Computed values

rhombohedral Ba2PtSe in R-3m, #166 was studied in PET-MAD-S 1.6+D3(BJ) (machine-learned potential), where its B0 equals 41 GPa.
Within DFT (LDA), tetragonal Pd2CuSn in I4/mmm, #139 ((010)-plane biaxial strain: -4.5%) is found to have a density of states within about 0.2 eV of the Fermi energy of 0.332 states/eV per atom and an average vF of 9.227 10⁵ m/s.